{"compound": "non-crystalline HfO2 carrying 6.7 OH per nm² of surface", "system": "surface O atom (bonded to 2 Hf, and to Si of the adsorbate; 1.3 Å below the adsorbate-free surface's top heavy atom) beside reacted SiH2 (turned into H3OSi (with OH from the slab, on O)), coverage 0.84 per nm²", "method": "r²SCAN ΔSCF on r²SCAN+rVV10 geometries", "remark": "its lab check passed, but had no case like this; one small patch, and a learned potential made the glass; other products may be lower", "O 1s binding energy (referenced to the vacuum level of the adsorbate-free surface, calibrated to one measured line) [eV]": 535.79, "EB(O 1s) − EB(substrate O 1s) [eV]": 1.45, "O 1s CLS in the initial-state approximation, relative to the substrate peak [eV]": 0.95, "O 1s XPS shift due to final-state effects, measured from the substrate's own peak [eV]": 0.50}